GeSiON2 (space group Cm, no. 8) by r²SCAN => principal EFG component Vzz at the Ge site 1.85 ×10²¹ V/m², (Vxx − Vyy)/Vzz at the Ge site 0.72, Ge NQCC (absolute value) 8.77 MHz, highest NQR transition frequency for Ge 1.40 MHz, principal EFG component Vzz at the Si site 0.77 ×10²¹ V/m², (Vxx − Vyy)/Vzz at the Si site 0.96